Formula, System, Functional, Remark, Result
two-atom system of uncharged Na and Hf in free space, "ΔE = E_pair − ΣE_atom, lowest electronic state identified", scalar-relativistic MP2, "not checked against measurements; lacks spin-orbit coupling, which matters here", interaction energy ΔE_int at 1.5 Å 13.36 eV; interaction energy ΔE_int at 1.6 Å 9.501 eV; interaction energy ΔE_int at 1.8 Å 5.179 eV; interaction energy ΔE_int at 2 Å 3.062 eV; interaction energy ΔE_int at 2.2 Å 1.754 eV; interaction energy ΔE_int at 2.8 Å 0.040 eV
two-atom system of uncharged O and Zn in free space, "ΔE = E_pair − ΣE_atom, lowest electronic state identified", scalar-relativistic Hartree-Fock, not checked against measurements, interaction energy ΔE_int at 0.4 Å 927.2 eV; interaction energy ΔE_int at 0.45 Å 646.4 eV; interaction energy ΔE_int at 0.5 Å 460.9 eV; interaction energy ΔE_int at 0.6 Å 250.1 eV; interaction energy ΔE_int at 0.7 Å 145.4 eV; interaction energy ΔE_int at 0.8 Å 87.92 eV